Computed values

Within DFT (PBE), $\mathrm{Si_{Ge}}^{0}$ in tetragonal SnSiGe$_{2}$ [#122] (biaxially strained by -3% in the (001) plane, supercell of 32 atoms, pure-element chemical potentials) (remark: doubtful: it includes the strain energy of another functional's geometry) is found to have a formation energy of 0.00 eV.
Within DFT (PBE), a neutral P-on-N antisite in In4NP2As [R3m] (32-atom cell, from the pure elements) (remark: doubtful) is found to have a formation energy of -1.73 eV.
A neutral Sb-on-Ga antisite in GaAlSb2 [R3m] (28-atom cell, from the pure elements) was studied in DFT-LDA, where its formation energy equals 1.65 eV.
A neutral Te vacancy in In4TeSeS2 [P3m1] (32-atom cell, from the pure elements) was studied in DFT-LDA (remark: doubtful: it includes the strain energy of another functional's geometry), where its formation energy equals 1.59 eV.
$\mathrm{v_{As}}^{0}$ in tetragonal Na$_{2}$Re$_{2}$AsP [#99] (biaxially strained by +3% in the (001) plane, supercell of 24 atoms, pure-element chemical potentials) was studied in DFT (PBE), where its formation energy equals 3.08 eV.
A neutral Mg vacancy in LiMgH3 [R3c] (70-atom cell, from the pure elements) was studied in DFT (PBE), where its formation energy equals 6.05 eV.
Within DFT (PBE), a neutral P-on-Al antisite (site 2 of 6) in Al6P4AsSb [Cm] (36-atom cell, from the pure elements) (remark: doubtful: it includes the strain energy of another functional's geometry) is found to have a formation energy of 2.80 eV.
Within PET-MAD-S 1.6 (machine-learned potential), $\mathrm{Nb_{Ta}}^{0}$ in orthorhombic TaNbAl$_{6}$ [#65] (32-atom supercell, referenced to the pure elements) is found to have a formation energy of -0.41 eV.
A neutral Mo vacancy (next to 3 S and 3 Se) in Mo2SSe3 [P3m1] (24-atom cell, from the pure elements) was studied in DFT-LDA (remark: doubtful: it includes the strain energy of another functional's geometry), where its formation energy equals 5.96 eV.
Within DFT (PBE), a neutral Te vacancy in Pb4S2SeTe [P-1] (32-atom cell, from the pure elements) (remark: doubtful: it includes the strain energy of another functional's geometry) is found to have a formation energy of 1.46 eV.
Within DFT (PBE), $\mathrm{v_{Ge}}^{0}$ in orthorhombic SnGeO$_{4}$ [#65] (24-atom supercell, referenced to the pure elements) is found to have a formation energy of 11.02 eV.
Within PBE+D4, $\mathrm{v_{Ag}}^{0}$ in cubic Ag$_{2}$O [#224] (O-rich limit, 24-atom supercell) (remark: doubtful: it includes the strain energy of another functional's geometry) is found to have a formation energy of 0.92 eV.
A neutral Mg vacancy in B2 MgAu [Pm-3m] (32-atom cell, Mg-rich) was studied in DFT (PBEsol), where its formation energy equals 1.99 eV.
$\mathrm{v_{S}}^{0}$ (site 1 of 6) in ferroelectric SnPS$_{3}$ (40-atom supercell, referenced to the pure elements) was studied in DFT (PBE), where its formation energy equals 0.91 eV.
Within DFT (PBE), $\mathrm{Ru_{Pt}}^{0}$ in orthorhombic Ru$_{2}$Pt [#71] (Pt-rich limit, 27-atom supercell) is found to have a formation energy of 0.21 eV.
Within BLYP, $\mathrm{v_{O}}^{0}$ (site 1 of 5) in orthorhombic LaAs$_{3}$O$_{9}$ [#20] (26-atom supercell, referenced to the pure elements) (remark: doubtful: it includes the strain energy of another functional's geometry) is found to have a formation energy of 1.21 eV.
$\mathrm{Sn_{Si}}^{0}$ in orthorhombic SnSiO$_{4}$ [#65] (in-plane biaxial strain of +1.5%, (010)-oriented ({110} in the tetragonal setting), supercell size 24 atoms, elemental reference states) was studied in DFT (PBEsol) (remark: doubtful), where its formation energy equals 2.70 eV.
Within DFT (PBEsol), a neutral Pd vacancy in C15 Laves phase BaPd2 [Fd-3m] (24-atom cell, Ba-rich) is found to have a formation energy of 0.70 eV.
A neutral Sc vacancy in ThSc3As4 [Pm-3m] (32-atom cell, from the pure elements) was studied in r2SCAN+rVV10, where its formation energy equals 4.16 eV.
Within DFT (PBEsol), a neutral O vacancy (site 2 of 10) in YScSiO5 [C2] (32-atom cell, from the pure elements) is found to have a formation energy of 6.60 eV.
Within SevenNet-0 (machine-learned potential), $\mathrm{Sb_{Ge}}^{0}$ in a sheet of GeSb$_{2}$Se$_{2}$Te$_{2}$ (28-atom supercell, referenced to the pure elements) (remark: doubtful: it includes the strain energy of another functional's geometry) is found to have a formation energy of -0.08 eV.
Within MACE-MPA-0 (machine-learned potential), $\mathrm{v_{Li}}^{0}$ in hexagonal Li$_{3}$Mg$_{3}$Hg$_{2}$ [#187] (24-atom supercell, referenced to the pure elements) is found to have a formation energy of 0.79 eV.
Within PET-OMat-S (machine-learned potential), a neutral N vacancy (site 5 of 6) in InGaAl4N6 [Cm] (36-atom cell, from the pure elements) is found to have a formation energy of 2.00 eV.
A neutral O vacancy in MnO [R-3m] (28-atom cell, O-rich) was studied in LAK (remark: doubtful: it includes the strain energy of another functional's geometry), where its formation energy equals 5.00 eV.
Within MACE-MPA-0 (machine-learned potential), a neutral Cr vacancy in WMo2CrN4 [P3m1] (32-atom cell, from the pure elements) is found to have a formation energy of 0.96 eV.
A neutral Cd-on-Lu antisite in Lu2CdSe4 [Fd-3m] (28-atom cell, from the pure elements) was studied in MACE-MPA-0 (machine-learned potential), where its formation energy equals 3.92 eV.
$\mathrm{H_{i}}^{0}$ in Ag (27-atom supercell, referenced to the pure elements) was studied in DFT (PBE), where its formation energy equals 0.55 eV.
$\mathrm{v_{Mg}}^{0}$ (site 6 of 6) in monoclinic Mg$_{2}$SSe [#8] (36-atom supercell, referenced to the pure elements) was studied in PET-OMat-S (machine-learned potential), where its formation energy equals 4.96 eV.
Within r2SCAN+rVV10, $\mathrm{v_{Se}}^{0}$ in 2H-WSe$_{2}$ (W-rich limit, 24-atom supercell) is found to have a formation energy of 2.41 eV.
A neutral O vacancy (4-fold site) in monoclinic HfO2 [P21/c] (24-atom cell, O-rich) was studied in SevenNet-0 (machine-learned potential), where its formation energy equals 7.25 eV.
$\mathrm{F_{i}}^{0}$ in rhombohedral LiAsF$_{6}$ [#148] (32-atom supercell, referenced to the pure elements) was studied in DFT (PBE) (remark: doubtful: it includes the strain energy of another functional's geometry), where its formation energy equals 1.60 eV.
$\mathrm{v_{In}}^{0}$ in rhombohedral InAlO$_{3}$ [#155] (40-atom supercell, referenced to the pure elements) was studied in DFT (PBEsol), where its formation energy equals 7.35 eV.